Calculated properties

Task: estimate the r²SCAN result for Co2AlSi (space group #225).
Answer: density of states within about 0.4 eV of the Fermi level 0.281 states/eV per atom, spin polarisation near the Fermi level 53.89 % and largest spin moment on one atom 0.736 μB

Task: estimate the PBEsol result for a neutral Pd vacancy (6-fold site) in Pd2AgS3 (space group P-3m1) (36-atom cell, from the pure elements).
Answer: formation energy 2.59 eV

Q: What does r²SCAN give for Sc3ZnC (space group #63)?
A: The formation energy is -0.50 eV/atom.

Q: What does HSE06 give for a (10-10) film of Hf2Ni4ZnGa (about 10 Å thick, with Pt for the outermost Ni)?
A: The computed band gap is 0.00 eV.